Calculated properties

1. CsLiCd₃O₄ [Cm, No. 8], neutral Cd vacancy (site 1 of 3), 27-atom supercell: r2SCAN calculated widest gap in the density of states around E_F 1.041 eV, calculated E_gap (HOMO-LUMO) 0.000 eV